First-principles data

thermal ALD of Ir on Ir(111) using sequential pulses of CpIr(CO)2, O2 and CH3OH, doses: 10 Pa for 2 s then 100 Pa for 10 s then 100 Pa for 10 s, with 5 s purges / a mean-field microkinetic model on r2SCAN+rVV10//rev-vdW-DF2 (worse than guessing on published processes) (remark: this model missed its lab check; the precursor already loosens a ligand as it lands; the model has no sink for the precursor's carbon, so any that stays limits growth; no sign that the precursor is stable) / upper temperature limit of the ALD window (scanned from 50 to 400 °C): 375 °C
amorphous InGaO_x (In/Ga = 1/5), In atom (neighbours O at 2.07, 2.08, 2.13, 2.15 and 2.15 Å; nearest metal Ga at 2.93 Å; 3.0 Å from the defect) at an O vacancy (charge +2; the missing O was bonded to 2 In and 2 Ga; nearest metals Ga at 2.0 Å, In at 2.4 Å, In at 3.0 Å, Ga at 3.1 Å and In at 3.3 Å) / HSE06 ΔSCF on r2SCAN geometries (remark: not checked against measurements; a learned potential made the glass; includes a lasting rearrangement of the glass; without the cell's charged background, about 0.2 eV higher per unit of positive charge) / In 3d core-level binding energy shift relative to the In average in the defect-free film: 0.39 eV
an isolated pair of neutral Ne and Tc atoms, lowest electronic state found, spin-unrestricted / scalar-relativistic r2SCAN / N_α − N_β at R = 1.8 Å: 5 / N_α − N_β at R = 2 Å: 5 / N_α − N_β at R = 2.2 Å: 5 / N_α − N_β at R = 2.4 Å: 5 / N_α − N_β at R = 2.6 Å: 5 / N_α − N_β at R = 2.8 Å: 5
anatase cell of 16 TiO2 units with 1 Sc and 1 Ta occupying Ti positions, energetically preferred among the configurations studied, free of stress, space group No. 25 (Pmm2), a ≤ b (ideal anatase host axes) / LDA (remark: the same calculation in r2SCAN+rVV10 missed its lab check) / soft-mode frequency ω_s in the a direction: 248 1/cm / wavenumber of the soft transverse optical phonon polarised along b: 222 1/cm / soft-mode frequency ω_s in the c direction: 326 1/cm / soft-mode fraction of the ionic dielectric tensor component ε_ion,aa: 0.41 / soft-mode share of the b-axis lattice permittivity: 0.12 / relative contribution of the soft mode to the lattice dielectric constant along c: 0.30
amorphous InGaZnO4 bearing 6.9 OH groups per square nanometer, surface O atom (bonded to H and Ga, and to Si of the adsorbate; 0.2 Å above the adsorbate-free surface's top heavy atom) beside intact adsorbed SiH2I2, at a coverage of 0.86/nm² / r2SCAN+rVV10 (remark: one small patch, and a learned potential made the glass; the surface is metastable, as it has a lower form; at best metastable, as a reacted form is lower) / bond length d(O-H): 0.97 Å / bond length d(O-Ga): 1.89 Å / O–Si bond length to the adsorbate: 1.90 Å
clean Si(001)-(2×1) with one P atom in the nearest equivalent top-layer site not bonded to the reaction site, reaction AsH3(g) → AsH2* + H* (dissociative adsorption) at the two atoms of one dimer (bare Si and bare Si), lateral cell area of 2.36 nm² / r2SCAN+rVV10 / d(As–Si) at the TS (bond formed): 2.40 Å / d(H–Si) at the TS (bond formed): 2.19 Å / d(As–H) at the TS (bond cleaved): 1.63 Å / lower bound on the imaginary mode frequency at the first-order saddle point: 829 1/cm
gas-phase reaction SiH3Me + H2O → SiH2Me(OH) + H2 / ωB97M-V//PBE0-D3(BJ) (remark: not checked against measurements; the barrier from the reactants' complex may be much higher) / one-step barrier height in enthalpy at 298 K with respect to the free reactants: 148.5 kJ/mol / single-step activation free energy from separated reactants at 298 K and 1 bar: 188 kJ/mol / single-step activation free energy from separated reactants at 500 K and 1 bar: 216 kJ/mol / single-step activation free energy from separated reactants at 700 K and 1 bar: 243 kJ/mol
amorphous In-Ga-Zn oxide (In:Ga:Zn = 1:3:2), O atom (bonded to 2 Ga and 1 Zn; 3.62 Å from the defect) at an O vacancy holding two H (charge +2; as one H on metal and a hydroxyl; the missing O was bonded to 2 In and 1 Ga; nearest metals Ga at 1.9 Å, In at 2.1 Å, In at 2.2 Å, Ga at 3.2 Å and Ga at 3.2 Å) / r²SCAN (remark: not checked against measurements; a learned potential made the glass; without the cell's charged background, about 0.2 eV higher per unit of positive charge; with the core hole its sign may differ) / initial-state O 1s core-level binding energy shift relative to the O average in the defect-free film: 0.52 eV / change in the atom's initial-state O 1s binding energy on introducing the defect: 0.17 eV